Calculated properties

Ba2Ag5Sn3(010) surface (#72) by r²SCAN+rVV10 → work function 3.77 eV
LiCuIn2Se4 (#82) by r²SCAN+rVV10 → magnetic moment 0.00 μB/atom
Fe8Co (#148) by r2SCAN (remark: 30% if the elements aren't told apart) → share of the equilibrium shape on its main form of face 18 %
BeGeAsP (Cc), (31-1) surface by r²SCAN+rVV10 → surface energy 1.23 J/m2
WNiP8 (P-31c) by r2SCAN → magnetic moment 0.00 μB/atom
ZnAl2O4 spinel(100) surface (#227) by r2SCAN (remark: may be polar) → surface energy 2.29 J/m2
FeNi7 (#225) by r2SCAN → mean energy of a set of vacancies 1.65 eV
Ag8Zn2Ga (#12) by r2SCAN → volume 16.6 Å³/atom
VMo2O6(101) surface (#136) by r²SCAN+U+rVV10 → work function 5.79 eV
Hg8Cd15ReSe16S8 (#1) by r2SCAN → shear modulus 14 GPa, Young's modulus 38 GPa
SrCu2O2 (#141), spin polarization neglected by r2SCAN → volume 14.6 Å³/atom
Zr2SiAsSe2(001) surface (#115) by r²SCAN+rVV10 → surface energy 0.35 J/m2
Y2Cu2Cd (#127) by r2SCAN → density 6.60 g/cm³, energy above competing phases 14 meV/atom, cohesive energy 3.73 eV/atom, states at Fermi level 0.88 per eV per atom
Ca3Ag3Zn8 (#71) by r²SCAN+rVV10 → magnetic moment 0.00 μB/atom
Cu8As (Cmcm), (110) surface by r2SCAN → work function 4.58 eV
Sr2SeBr2 (#164), La at the Sr position by the study of a defect in HSE06 (with r²SCAN+rVV10's lattice and size correction) → defect's acceptor level by HSE06, above the valence-band top 4.31 eV, defect's deepest level by HSE06, from the nearer band edge 0.60 eV, dopant donor level below the conduction-band bottom, by HSE06 0.60 eV
LaAsOS2 (#14) by HSE06 → computed band gap 2.43 eV
CdZn3S4(110) surface (#215) by HSE06, as a correction to r²SCAN+rVV10 → ionisation energy by HSE06 at the most stable face 6.70 eV, electron affinity by HSE06 3.67 eV
Rb2Zn3GeAs4 (C222) by r2SCAN → elongation of the equilibrium shape 1.01, flatness of the equilibrium shape 1.527, share of the equilibrium shape on its main form of face 74 %, mean surface energy of the equilibrium shape 0.33 J/m², formation energy of a 5 nm particle -0.345 eV per atom, sphericity of the equilibrium shape 0.87
BaAgSn3 (#107) by r²SCAN+rVV10 → share of the equilibrium shape on {001} 2.7 %
Ag3InGa20S32 (#121) by HSE06 → magnetic moment 0.00 μB/atom
pyrochlore Bi2Sn2O7 (Fd-3m) by r²SCAN+rVV10 → magnetic moment 0.00 μB/atom
Ni3Ir (Pnma) by r2SCAN → formation energy 0.00 eV/atom
Sc3GeN2 (#194) by r²SCAN+rVV10 → volume 13.9 Å³/atom
Sc5Sn4 (Pnma) by r2SCAN → volume 23.7 Å³/atom
(H3O)4RhHfF12 (#2) by r²SCAN+rVV10 → formation energy -1.88 eV/atom
CuIn3P2Te2 (#115) by r²SCAN+rVV10 → density 5.46 g/cm³, energy above competing phases 12 meV/atom, cohesive energy 3.34 eV/atom
Hf2VFeAl2 (#63) by r2SCAN → magnetic moment 0.04 μB/atom
Sr2La2O5 (Cmce) by the study of doping limits (r²SCAN, against HSE06's band edges) → n-type doping limit below the conduction-band bottom 0.72 eV, p-type doping limit above the valence-band top 1.43 eV
Hf2N (#58), spin polarization neglected by r²SCAN+rVV10 → shear modulus 122 GPa, Young's modulus 305 GPa
Ti4Ge3Si (#11) by r2SCAN → shear modulus 85 GPa, Young's modulus 211 GPa
MoN2 (#187) by r2SCAN → formation energy -0.40 eV/atom